First-principles data

C$_{16}$H$_{10}$F$_4$O$_2$S$_2$ (C2/c) was studied in r2SCAN+rVV10 shifted to the HSE06 gap, where its RI (long-wavelength limit) equals 1.86, its optical dielectric constant equals 3.45, its real part of the complex refractive index at 589 nm equals 1.95, its Δn(λ → ∞) equals 0.507, its optical anisotropy Δn (589 nm) equals 0.639 and its Abbe number (ν$_d$) equals 11.